Computed values

crystal & symmetry & method & mean atomic volume [Å³/atom] \\
\hline
Mg₃HgTe₄ & No. 215 & DFT-PBEsol & 33.7 \\